Computed values

Formula	Symmetry	Case	Method	Remark	Result
beta-silicon nitride	-	point defect Ti_Si, charge -2, spin 1, about Cs symmetry, nucleus: N with 3 Si at 1.72 to 1.76 Å, 3.25 Å from the atom with the most spin	r²SCAN on HSE06 geometries	-	quadrupole coupling eQVzz/h of ¹⁴N -2.22 MHz; net spin on the atom (in its Voronoi cell) 0.025 electrons
wurtzite GaN	P63mc	Ga on N's site, charge +3, spin 1/2, about Cs symmetry, nucleus: N with 4 Ga at 1.89 to 1.97 Å, 4.21 Å from the atom with the most spin	r²SCAN on HSE06 geometries	this charge is never the stable one	quadrupole coupling eQVzz/h of ¹⁴N 0.56 MHz; net spin on the atom (in its Voronoi cell) 0.015 electrons
2H-aluminum nitride	-	point defect Si_N, charge +1, spin 1, about Cs symmetry, nucleus: N with 4 Al at 1.86 to 1.89 Å, 3.05 Å from the atom with the most spin	r²SCAN on HSE06 geometries	the sign means little, as η is near 1	quadrupole coupling eQVzz/h of ¹⁴N 0.43 MHz
Si2N2O	Cmc21	Zn on Si's site, charge -1, spin 1/2, about C1 symmetry, nucleus: N with 2 Si at 1.73 Å and 1 Zn at 2.03 Å, with the most spin	r²SCAN on HSE06 geometries	-	quadrupole coupling eQVzz/h of ¹⁴N 4.37 MHz; net spin on the atom (in its Voronoi cell) 0.709 electrons
h-boron nitride	-	V_N–H_i center, at the measured lattice, charge +1, spin 1/2, about Cs symmetry, nucleus: N with 3 B at 1.42 to 1.45 Å, 3.04 Å from the atom with the most spin, mean of 2 alike	r²SCAN on HSE06 geometries	this charge is never the stable one	quadrupole coupling eQVzz/h of ¹⁴N -0.38 MHz; net spin on the atom (in its Voronoi cell) 0.016 electrons
baddeleyite-type hafnium dioxide	-	N_O–H_i center, charge +1, spin 1/2, on the O site with 3 Hf at a mean 2.08 Å, about C1 symmetry, nucleus: N with 1 H at 1.03 Å and 3 Hf at 2.17 to 2.50 Å, part of the defect and with the most spin	PBEsol on HSE06 geometries	this charge is never the stable one; the sign means little, as η is near 1	quadrupole coupling eQVzz/h of ¹⁴N 4.03 MHz
diamond cubic silicon	-	N_Si–Pt_Si center, charge 0, spin 1/2, about C1 symmetry, nucleus: N with 3 Si at 1.88 Å and 1 Pt at 2.48 Å, part of the defect, 2.48 Å from the atom with the most spin	r²SCAN on HSE06 geometries	this charge is never the stable one	quadrupole coupling eQVzz/h of ¹⁴N -2.11 MHz; net spin on the atom (in its Voronoi cell) 0.018 electrons
IGZO (InGaZnO4)	P2/m	N_O–Zn_Ga center, Ga and Zn ordered in rows, charge +3, spin 1/2, on the O site with 1 Ga and 3 In at a mean 2.15 Å, about C1 symmetry, nucleus: N with 2 O at 1.34 to 1.35 Å and 1 In at 2.28 Å, part of the defect and with the most spin	r²SCAN on HSE06 geometries	-	quadrupole coupling eQVzz/h of ¹⁴N 4.83 MHz; net spin on the atom (in its Voronoi cell) 0.608 electrons